Computed values

When CsHg2 [Imma, no. 74] (wavelength: 555, thickness: 10) is calculated with PBEsol, the lowest principal plasma energy is 2.69 eV, the middle principal plasma frequency normalised by the highest is 0.89, the reflectance at 555 nm is 35 %, the localized surface plasmon resonance quality factor −ε1/ε2 at 555 nm is 0.00, the lightness L* is 65 and the redness (a*) is -7.
We ran r2SCAN on K6HCl3 [P3m1] and found that its lowest principal plasma energy is 0.00 eV, its α_sol (flat surface) is 59 %, its localized surface plasmon resonance quality factor −ε1/ε2 at 633 nm is 2.87, its reflectance at 633 nm is 35 % and its reflectance contrast between polarisations at 633 nm is 96 points.
When Ca2AuN [Cmcm, no. 63] is calculated with r2SCAN+rVV10, the lowest principal plasma energy is 0.28 eV, the α_sol (flat surface) is 57 %, the localized surface plasmon resonance quality factor −ε1/ε2 at 1550 nm is 0.00, the reflectance at 1550 nm is 53 %, the visible light transmittance of a film 10 nm thick is 31 % and the reflectance contrast between polarisations at 1550 nm is 53 points.
When Li18Cu12P13 [R3, no. 146] (wavelength: 633, thickness: 10) is calculated with r2SCAN, the lowest principal plasma energy is 3.22 eV, the middle principal plasma frequency normalised by the highest is 1, the optical transmission window width above the lowest-energy plasmon is 0.64 eV, the reflectance at 633 nm is 57 %, the localized surface plasmon resonance quality factor −ε1/ε2 at 633 nm is 1.48 and the lightness L* is 46.
When YMg5Pt [P4/mmm] (wavelength: 633, thickness: 10) is calculated with PBEsol, the lowest principal plasma energy is 3.81 eV, the reflectance at 633 nm is 51 %, the localized surface plasmon resonance quality factor −ε1/ε2 at 633 nm is 0.25, the lightness L* is 77, the redness (a*) is 1 and the colour coordinate b* is -3.
We ran r2SCAN+rVV10 on Na3Cu4S4 [P2/m, no. 10] and found that its lowest principal plasma energy is 0.33 eV, its α_sol (flat surface) is 74 %, its localized surface plasmon resonance quality factor −ε1/ε2 at 633 nm is 0.00 and its reflectance at 633 nm is 16 %.
When YAuZn [Pnma, no. 62] (wavelength: 633, thickness: 10) is calculated with PBEsol, the lowest principal plasma energy is 3.22 eV, the middle principal plasma frequency normalised by the highest is 0.93, the reflectance at 633 nm is 63 %, the localized surface plasmon resonance quality factor −ε1/ε2 at 633 nm is 0.70, the lightness L* is 78 and the redness (a*) is 6.
We ran r2SCAN on sodium auride [Pm-3m, no. 221] and found that its lowest principal plasma energy is 4.55 eV, its α_sol (flat surface) is 45 %, its localized surface plasmon resonance quality factor −ε1/ε2 at 633 nm is 0.00, its reflectance at 633 nm is 56 %, its visible light transmittance of a film 10 nm thick is 15 % and its reflectance contrast between polarisations at 633 nm is 0 points.
We ran r2SCAN on CaBiI [Cmcm, no. 63] and found that its lowest principal plasma energy is 0.04 eV, its α_sol (flat surface) is 44 %, its localized surface plasmon resonance quality factor −ε1/ε2 at 633 nm is 0.26, its reflectance at 633 nm is 63 %, its visible light transmittance of a film 10 nm thick is 83 % and its reflectance contrast between polarisations at 633 nm is 59 points.
When Ca2HgN [Cmcm, no. 63] is calculated with r2SCAN+rVV10, the lowest principal plasma energy is 1.05 eV, the α_sol (flat surface) is 57 %, the localized surface plasmon resonance quality factor −ε1/ε2 at 1550 nm is 2.14, the reflectance at 1550 nm is 58 %, the visible light transmittance of a film 10 nm thick is 48 % and the reflectance contrast between polarisations at 1550 nm is 71 points.
When PtGaAl [F-43m, no. 216] (wavelength: 633, thickness: 10) is calculated with PBEsol, the lowest principal plasma energy is 8.17 eV, the reflectance at 633 nm is 86 %, the localized surface plasmon resonance quality factor −ε1/ε2 at 633 nm is 3.21, the lightness L* is 91, the redness (a*) is -9 and the colour coordinate b* is 45.
When Sc2Mg5Sn2C [R-3m, no. 166] (wavelength: 532, thickness: 10) is calculated with PBEsol, the lowest principal plasma energy is 1.18 eV, the reflectance at 532 nm is 81 %, the localized surface plasmon resonance quality factor −ε1/ε2 at 532 nm is 1.82, the lightness L* is 93, the redness (a*) is -1 and the colour coordinate b* is 5.
When Li7Lu2Ir3 [P4/mmm] (wavelength: 633, thickness: 10) is calculated with PBEsol, the lowest principal plasma energy is 3.36 eV, the middle principal plasma frequency normalised by the highest is 1, the reflectance at 633 nm is 65 %, the localized surface plasmon resonance quality factor −ε1/ε2 at 633 nm is 0.88, the lightness L* is 81 and the redness (a*) is 2.
When LiCu3S8 [C2/m] is calculated with r2SCAN, the lowest principal plasma energy is 2.74 eV, the α_sol (flat surface) is 47 %, the localized surface plasmon resonance quality factor −ε1/ε2 at 633 nm is 0.88, the reflectance at 633 nm is 44 %, the visible light transmittance of a film 10 nm thick is 86 % and the reflectance contrast between polarisations at 633 nm is 47 points.
We ran r2SCAN+rVV10 on BaHf2Se4 [P2/m, no. 10] and found that its lowest principal plasma energy is 1.49 eV, its α_sol (flat surface) is 62 %, its localized surface plasmon resonance quality factor −ε1/ε2 at 633 nm is 0.00, its reflectance at 633 nm is 15 %, its visible light transmittance of a film 200 nm thick is 3 % and its reflectance contrast between polarisations at 633 nm is 19 points.
When Li3Sn [Fm-3m, no. 225] is calculated with r2SCAN, the lowest principal plasma energy is 5.86 eV, the α_sol (flat surface) is 33 %, the localized surface plasmon resonance quality factor −ε1/ε2 at 555 nm is 0.00, the reflectance at 555 nm is 3 %, the visible light transmittance of a film 10 nm thick is 90 % and the reflectance contrast between polarisations at 555 nm is 0 points.